First-principles data

FeIrBr6 in P-31c | r2SCAN+U+rVV10 | energy of formation -0.5 eV per atom
FeAl15Sb12As4 in #160 | r2SCAN+rVV10 | energy of formation -0.2 eV per atom
Ti4GaB2 in #63 | r²SCAN | energy of formation -0.5 eV per atom
CoPt5 in #123 | r²SCAN | energy of formation -0.1 eV per atom
BiMg2O2(AsO4) in #63 | HSE06 | energy of formation -1.9 eV per atom
Sc2MgN in P63/mmc | PBEsol | energy of formation -1.0 eV per atom
CaZnOS in #186 | r²SCAN | energy of formation -2.1 eV per atom
Ga4GeSb2Te in #121 | HSE06 | energy of formation -0.2 eV per atom
Zr5Al3C in P63/mcm | PBEsol | energy of formation -0.5 eV per atom
defect chalcopyrite CdIn2Te4 in I-4 | r2SCAN+rVV10 | energy of formation -0.5 eV per atom
CaB6 in Pm-3m | PBEsol | energy of formation -0.4 eV per atom [experiment: formation enthalpy -28.6 kcal/mol, or -0.177 eV/atom (298 K)]
Ti2SbTe2 in #166 | r2SCAN+D4 | energy of formation -0.7 eV per atom
Ca3Pt2 in #148 | r2SCAN+rVV10 | energy of formation -0.9 eV per atom
CaLaMgTaO6 in #7 | r2SCAN+rVV10 | energy of formation -3.5 eV per atom
NaBi5Nb4O18 in #8 | r²SCAN | energy of formation -2.2 eV per atom
LaBr2F in #194 | r²SCAN | energy of formation -3.1 eV per atom